First-principles data

PtCrF₆ in P3̄1c / PBEsol / min. optical phonon freq. at Γ (imag. as negative): -123.2 cm⁻¹
Mn₃MoSe₄ in P4̄3m / MACE-MPA-0 (machine-learned potential) / average volume per atom: 22.9 Å³ per atom
MoTi₂ in C2/m / r2SCAN / a-axis lattice constant: 9.655 Å / lattice parameter b: 4.457 Å / lattice constant c: 5.570 Å / volumetric mass density: 6.496 g/cm³ / mean NN distance: 2.653 Å / angle β between the conventional lattice vectors a and c: 125.2 deg
LaMg₂As₂ in P3̄m1, (0001) biaxial strain, ε = +3% / r2SCAN / average volume per atom: 24.9 Å³ per atom
Al₇Cu₆Co in P2/m, (001) biaxial strain, ε = +0.75% / PBEsol / E(ε) − E(0): 0.541 meV/atom / half-trace of the in-plane stress tensor (compression negative): 0.784 GPa
Al₄GaP₂As₃ in R3m, [112̄0], [0001] shear strain component = +1.8% / TPSS / calculated bandgap energy: 1.23 eV
Mn₃NbHf₂ in R3̄m / MACE-MPA-0 (machine-learned potential) / elastic stiffness c44: 43.98 GPa / Poisson's ratio (Voigt–Reuss–Hill average): 0.345 / longitudinal sound velocity vl (polycrystalline): 4.817 km/s / polycrystalline transverse sound velocity: 2.345 km/s / ΘD (elastic): 312.9 K
Ag₃Pt₃La₂ in Amm2, +3.6% biaxial strain parallel to (001), zero out-of-plane strain / PET-OMat-S (machine-learned potential) / E(ε) − E(0): 31.57 meV/atom / half-trace of the in-plane stress tensor (compression negative): 5.920 GPa